Computed values

(101)-oriented alpha-cristobalite SiO₂ with 4.9 Q3 Si-OH surface sites per nm², band of the bend of CH bonded to two C and Mg (mixed with the C-C stretch of CH bonded to two C and Mg; the 2nd highest in wavenumber of 4 such; 2 modes per cell) at the reacting site after the step O-SiMe3* + MgCp2 → O-Mg(C5H5)* + Si(C5H5)Me3 (earlier: SiMe3(NMe2) binds at O-H and loses NMe2 as HNMe2), supercell cross-section 1.6 nm² by r2SCAN+rVV10 (remark: such values missed their lab check in r2SCAN+rVV10; the product may have lower forms) => mean harmonic wavenumber weighted by IR intensity 1023 cm^-1, ν̃_harm with H replaced by ²H 778 cm^-1
a-InGaZnO₄ (6.9 OH/nm²), band of the symmetric Si-O stretch of O bonded to C and Si (mixed with the O-C stretch of CH2 bonded to C and O; Ga-O stretch of O bonded to Ga and Si; one mode per cell) at the reacting site after the step O-H* + Si(OEt)4 → O-Si(OEt)3* + EtOH, supercell cross-section 1.2 nm² by r2SCAN+rVV10 (remark: such values missed their lab check in r2SCAN+rVV10; one small patch, and a learned potential made the glass; the product may have lower forms) => harmonic frequency 712 cm^-1, ν̃_harm with H replaced by ²H 681 cm^-1
clean Ru(0001), band of the rock of CH2 bonded to C and two Ru (mixed with the twist of CH2 bonded to C and two Ru; wag of CH2 bonded to C and two Ru; the 2nd highest in wavenumber of 3 such; one mode per cell) at the reacting site after the step Et* → CH2=CH2* + H* (earlier: Et is adsorbed alone), supercell cross-section 1.0 nm² by rev-vdW-DF2 (remark: such values missed their lab check in r2SCAN+rVV10; the product may have lower forms) => harmonic frequency 758 cm^-1
Si(100)-(2×1):H,NH₂ (one of each per dimer, NH₂ at the same end of every dimer in a row), band of the rock of CH3 bonded to Si (the 3rd highest in wavenumber of 3 such; one mode per cell) at the reacting site after the step N-H* + SiMe3(NMe2) → N-SiMe3* + HNMe2, supercell cross-section 1.2 nm² by rev-vdW-DF2 (remark: the product may have lower forms) => harmonic frequency 651 cm^-1
zinc-blende ZnS(110) with 1 ML of H₂S (one per surface Zn), one-third dissociated into SH and H, band of the S-H stretch of weakly hydrogen-bonded SH2 bonded to Zn (the lower in wavenumber of 2 such; one mode per cell) at the reacting site before the step S-H* + MoO2Cl2 → S-MoO2Cl* + HCl, supercell cross-section 1.2 nm² by r2SCAN+rVV10 => harmonic frequency 2338 cm^-1, ν̃_harm with H replaced by ²H 1682 cm^-1
Ge(100)-(2×1)-H phase with all dimers doubly occupied as H–Ge–Ge–H, gain peak (mostly the symmetric C-H stretch of CH3 bonded to N; the higher in wavenumber of 2 such) in the infrared difference spectrum (after less before, reacting groups only, field normal to the surface, 20 cm-1 line width) of the step Ge-H* + Hf(NMe2)4 → Ge-Hf(NMe2)3* + HNMe2, supercell cross-section 1.3 nm² by r2SCAN+rVV10 (remark: the product may have lower forms) => harmonic frequency 2948 cm^-1
β-Si3N4(0001) with 6.0 NH2 and 6.0 NH per nm², band of the symmetric C-H stretch of CH2 bonded to C and N (mixed with the symmetric C-H stretch of CH3 bonded to N; one mode per cell) at the reacting site before the step N-Hf(NH2)(NEtMe)2* + NH3 → N-Hf(NH2)2(NEtMe)* + HNEtMe (earlier: Hf(NEtMe)4 binds at N-H and loses NEtMe as HNEtMe, then NH3 replaces the grafted group's NEtMe with NH2, releasing HNEtMe), 1.5 nm² cell by r2SCAN+rVV10 (remark: such values missed their lab check in r2SCAN+rVV10) => harmonic frequency 2893 cm^-1, fundamental frequency in the Morse oscillator model 2755 cm^-1
hydroxylated (0001) face of wurtzite-phase ZnO with bridging OH at an areal density of 5.6 nm⁻², band of the Zn-O stretch of O bonded to Mo and Zn (2 modes per cell) at the reacting site after the step O-H* + MoO2Cl2 → O-MoO2Cl* + HCl, supercell cross-section 1.1 nm² by PBEsol (remark: such values missed their lab check in r2SCAN+rVV10; the slab has an unscreened polarization field; the product may have lower forms) => mean harmonic wavenumber weighted by IR intensity 417 cm^-1